Calculations on a (110)-oriented TiMoN surface (space group I41md) (4.4 Å thin film) with PET-MAD-S 1.6 (machine-learned potential) yield an E_surf of 3.12 J m-2.
Calculations on a neutral calcium-on-palladium antisite (next to 6 Ca and 3 Pb) in CaPdPb (space group P-62m) (relative to the pure elements, supercell of 27 atoms) with MACE-MPA-0 (machine-learned potential) yield a formation enthalpy of 1.81 eV.